formula  system  theory  remark  +2/0 trap level above the valence band edge of 4H-SiC [eV]  E_C − E(+2/0) for 4H-SiC [eV]  +2/0 trap level above the valence band edge of amorphous SiO2 [eV]  E_CBM(a-SiO2) − ε(+2/0) [eV]
near-interface C interstitial in nitrided SiO2/4H-SiC on the polar faces  2.2 Å into the amorphous SiO2 from interface 2, the C face, (000-1), of 4H-SiC against nitrided SiO2, bonded to 1 O + 1 Si at charge +2, bonded to 1 O + 2 Si at charge -2  hybrid DFT (HSE06)  one site in one model; includes a wider rearrangement of the stack; not converged with the cell's size; this method missed its lab check  0.99  2.15  3.27  4.20